First-principles data

We ran r²SCAN+U on MgNi₂Co₂O₅ (R-3m, rhombohedral) and found that its formation energy is -1.59 eV/atom.

When MgV2Rh4Pd5 (P4/mmm) is calculated with r²SCAN, the density is 10.46 g/cm³, the cohesive energy is 4.83 eV/atom and the states at Fermi level is 0.852 per eV per atom.